{"compound": "Mg3TaIr4", "space_group": "P4/mmm", "system": "Pt substituting for Ir, 1 in 16", "method": "DFT (PBEsol)", "D(E) averaged from about 0.4 eV below to about 0.4 eV above EF [states/eV per atom]": 0.232}
{"compound": "SrCaSO", "space_group": "I41md", "method": "DFT (PBEsol)", "volume [Å³ per atom]": 20.2}
{"compound": "NaLuPo₂", "space_group": "R-3m, no. 166", "method": "DFT (PBEsol)", "CBM effective mass [mₑ]": 0.41}
{"compound": "VMoNi₁₂Ga₂", "space_group": "I4/mmm, no. 139", "method": "DFT (r2SCAN)", "ΔHf [eV atom⁻¹]": -0.22}
{"compound": "RbCaF₃", "space_group": "P4/mbm, no. 127", "method": "SCAN+rVV10", "remark": "doubtful: it includes the strain energy of another functional's geometry", "ΔHf [eV atom⁻¹]": -3.77}
{"compound": "MgMn₂O₈", "space_group": "P-3m1, no. 164", "system": "2D form, layer count 3", "method": "rVV10", "valence band maximum below the vacuum level [eV]": 8.49}
{"compound": "Ga₃PAs₂", "space_group": "Cc, no. 9", "system": "(010) face, 5.9 Å thick film", "method": "hybrid DFT (HSE06)", "surface energy per unit area [J/m2]": 0.80}
{"compound": "Ca2MgS3", "space_group": "Immm", "method": "DFT (r2SCAN)", "hole eff. mass (directional harmonic avg.) [mₑ]": 0.543, "median optical transition energy [eV]": 7.012}